First-principles data

We ran r²SCAN on Ca2NiAuN [P4/mmm] and found that its net moment is 0.00 μB per atom. We ran r2SCAN+rVV10 on K2TiTeS2 [Cmcm] and found that its mean Bader charge (K) is 0.82 e, its mean Bader charge (Ti) is 1.74 e, its mean Bader charge (Te) is -1.07 e and its mean Bader charge (S) is -1.16 e.